Calculated properties

DFT (r2SCAN) predicts that Vac_{Si} in tungsten silicide (WSi2) in I4/mmm, #139 (remark: not checked against measurements) has a migration volume ΔVm along [001] of 4.7 Å³, a harmonic TST attempt frequency (Vineyard) for hops along c of 5.7 THz and an absolute value of the imaginary vibrational frequency at the transition state for the jump along the c axis of 5.6 THz.